With r²SCAN+rVV10, we obtain for NMe3 adsorbed on bare β-Mo2N(001) (coverage 0.69 per nm², intact) (remark: the surface is metastable, as it has a lower form) a d_min(N_ads-Mo_surf) of 2.37 Å and a largest change in C-N bond length on adsorption of 0.029 Å.